crystal  symmetry  system  theory  remark  result
MgSc2Rh  P4/mmm  -  PET-OMat-S (machine-learned potential)  -  formation energy per atom -0.52 eV per atom
Pd2Ni  I4/mmm  spins alternating (001) planes  HSE06 hybrid DFT  doubtful: the run may have ended in a false, metastable or unconverged electronic or spin state  total magnetic moment per atom 0.00 Bohr magnetons per atom